Calculated properties

When Hf3Co4Si4 in Immm is calculated with r2SCAN, the ρ is 9.73 g/cm^3, the energy relative to competing phases is 14 meV atom⁻¹, the atomisation energy per atom is 5.89 eV atom⁻¹ and the D(EF) is 0.44 per eV per atom.

We ran r2SCAN on the (111) surface of ScPt7 in Fm-3m and found that its γ_surf is 1.65 J/m^2.

We ran r2SCAN on MgGa2SiN4 in I-42m and found that its G-modulus is 111 GPa and its modulus of elasticity in tension is 280 GPa.

We ran G₀W₀@r2SCAN (with r2SCAN's spin-orbit coupling added) on Na4LiInO4 in Pmmn and found that its calculated smallest direct gap from G0W0 with spin-orbit coupling is 4.34 eV and its calculated minimum direct gap minus fundamental gap from G0W0 with spin-orbit coupling is 0.00 eV.

We ran r2SCAN+rVV10 on CsPrTeBr2 in Pnma and found that its electron density-of-states effective mass is 1.29 m_0, its hole DOS mass is 2.68 m_0, its minimum interband spacing to the next-higher band over near-edge electron states is 0.00 eV, its effective electron mass mn* in the direction of lowest mass is 0.38 m_0, its electron effective mass in the heaviest direction is 7.28 m_0 and its energy separation between the CBM and the opposite-spin conduction band edge is 0.00 eV.

When HfIrAs in P-62m is calculated with r2SCAN, the heat of formation is -0.80 eV atom⁻¹.

When the (11-2) surface of Y2MgGeO6 in P21/c is calculated with r2SCAN, the γ_surf is 1.46 J/m^2.

When Ac4TeSeS4 in Pmma is calculated with r2SCAN+rVV10, the G-modulus is 18 GPa and the modulus of elasticity in tension is 50 GPa.